A surface Mo atom (bonded to 10 Mo, and to 2 Cl and Mo of the adsorbate; 0.1 Å above the adsorbate-free surface's top heavy atom) beside the adsorbed product of the step MoOCl4 → MoOCl3* + Cl* on uncovered (110) face of molybdenum (θ = 0.89 nm⁻²) was studied in r2SCAN on r2SCAN+rVV10 geometries (remark: the product may have lower forms), where its ground-state QTAIM charge of Mo equals 0.17 e and its Bader charge on Mo in the core-hole state, including the charge of the hole equals -0.26 e. Within r2SCAN+rVV10, one Mo atom on defective free-standing monolayer 1H-MoS2 (a single V_S in the upper face) under 6% biaxial tension (adsorption site on approach from below) is found to have a Bader charge of Mo of 0.69 e, a Hirshfeld atomic spin moment, Mo of 0.14 μB, a net spin moment of 0 μB, a shortest Mo-S distance of 2.37 Å and a minimum Mo-Mo interatomic separation of 2.46 Å. Within r²SCAN, an added Mo atom in a-Nb2O5 (for q = +2, averaged over cells with only the lowest-energy site of each counted) (remark: a learned potential made the glass) is found to have a Bader charge of Mo of 1.94 e and a net spin moment of 1 μB. Within r2SCAN on r2SCAN+rVV10 geometries, a Mo atom (in ClMoO2; bonded to 2 O and Cl, and to 2 O of the surface) of the adsorbed product of the step MoO2Cl2 → MoO2Cl* + Cl* on pristine monoclinic ZrO2(-111) (θ = 0.75 nm⁻²) (remark: the product may have lower forms) is found to have a ground-state QTAIM charge of Mo of 2.60 e.